Simulation summary

According to HISS, VTiCN in R3m (at 7.5 GPa) (remark: without LO-TO splitting) has a highest phonon wavenumber at q = 0 (without LO–TO splitting) of 780 1/cm.
According to r2SCAN, Cu4MnSe4 in I-42m, tetragonal (under an applied pressure of 16 GPa) (remark: without LO-TO splitting) has a highest phonon wavenumber at q = 0 (without LO–TO splitting) of 316 1/cm.
According to GFN1-xTB (tight binding), AlAs3Ga3N in P3m1, trigonal (remark: without LO-TO splitting) has a highest phonon wavenumber at q = 0 (without LO–TO splitting) of 432 1/cm.
At the r2SCAN level, Cd3MnSe4 in R3m, rhombohedral (remark: not the ground state; without LO-TO splitting) shows a highest phonon wavenumber at q = 0 (without LO–TO splitting) of 226 1/cm.